DFT results

WMoSeTe₃ (#156), substitutional Bi on the Te site (site 1 of 3), 1-in-12 replacement by rev-vdW-DF2 => theoretical largest E_g near the Fermi energy 0.320 eV, theoretical energy gap between occupied and unoccupied states 0.000 eV
Al₆As₃SbP₂ (#8), neutral Sb-on-P antisite defect, 36-site supercell by PBEsol => theoretical largest E_g near the Fermi energy 1.044 eV, theoretical energy gap between occupied and unoccupied states 1.044 eV